Computed values

| Compound | Space group | Theory | Crystallographic density D<sub>x</sub> [g/cm3] | Decomposition energy (negative if stable) [meV per atom] | Cohesive energy E<sub>c</sub> [eV per atom] |
|---|---|---|---|---|---|
| Cu1 I4 Na3 | Pmn2<sub>1</sub>, no. 31 | r²SCAN | 3.37 | 83 | 2.60 |